With r2SCAN, we obtain for Zr segregated at the Σ3 (112)[1$\bar{1}$0] symmetric tilt grain boundary in fcc Cu (areal solute density 1/0.63 nm⁻²) (remark: not checked against measurements) a free-surface segregation energy from a substitutional site in bulk Cu (negative if bound) (solute at its most stable site on either fracture surface) of -0.45 eV.